Calculated properties

Formula  Case  Functional  Remark  Result
OH-terminated α-cristobalite SiO₂(101), 4.9 single SiOH/nm²  reaction O-AlMe2* + O3 → O-AlMe(OOOMe)* (oxidant's insertion; following O-H* + AlMe3 → O-AlMe2* + CH4; the grafted Al is bonded to one O and one OH of the surface), surface cell area 1.63 nm²  HSE06-D3(BJ)//r2SCAN+rVV10  not checked against measurements; the surface has already gained unpaired spins  adsorption energy prior to reaction, negative for binding -0.62 eV
H-terminated Ge(100)-(2×1) with one H per dimer atom  reaction Ge-H* + Ti(OiPr)4 → Ge-OiPr* + TiH(OiPr)3 (ligand's swap with surface hydrogen), surface cell area 1.28 nm²  RPBE//r2SCAN+rVV10  not checked against measurements  adsorption energy prior to reaction, negative for binding 0.51 eV; E(separated products) − E(separated reactants) 1.25 eV; reaction energy from separated reactants to separated products, best site found 1.35 eV; reaction energy to the adsorbed product state, referenced to the separated reactants, before desorption 2.40 eV; ΔE_des of the gaseous product -1.15 eV
hydroxylated α-Al2O3(0001), with 15.3 bridging OH per nm²  reaction O-H* + VCl4 → O-VCl3* + HCl (first ligand exchange), 1.37 nm² cell  HSE06-D3(BJ)//r2SCAN+rVV10  not checked against measurements; other bonds change too  adsorption energy prior to reaction, negative for binding -2.07 eV; E(separated products) − E(separated reactants) -1.10 eV; reaction energy to the adsorbed product state, referenced to the separated reactants, before desorption -1.61 eV; ΔE_des of the gaseous product 0.51 eV